First-principles data

formula & space group & system & method & result \\
\hline
CaZrMn$_4$Si$_4$ & P4/mmm & Al at the Si position (Al$_\text{Si}$) (site 2 of 2), 1 in 16 & PBEsol+DMFT & maximum dynamically screened moment of a d shell in the paramagnetic state 2.024 Bohr magnetons; max. d-shell μ$_{inst}$ 2.642 Bohr magnetons \\
MoMnAs & - & (110) thin film, about 8 Å thick (on the ordered crystal's own axes), with Fe for the outermost Mn & PBEsol+DMFT & maximum dynamically screened moment of a d shell in the paramagnetic state 0.169 Bohr magnetons; max. d-shell μ$_{inst}$ 1.866 Bohr magnetons; quasi-particle mass in units of the bare band mass 1.219 \\
Heusler Co$_2$MnGa & Fm$\bar{3}$m & Sn at the Mn position (Sn$_\text{Mn}$), 1 in 8 & PBEsol+DMFT & maximum dynamically screened moment of a d shell in the paramagnetic state 3.377 Bohr magnetons; max. d-shell μ$_{inst}$ 3.571 Bohr magnetons \\
Heusler TiCo2Al & Fm-3m & V substituting for Ti, 1 in 8 & PBEsol+DMFT & maximum dynamically screened moment of a d shell in the paramagnetic state 0.413 Bohr magnetons; max. d-shell μ$_{inst}$ 1.802 Bohr magnetons \\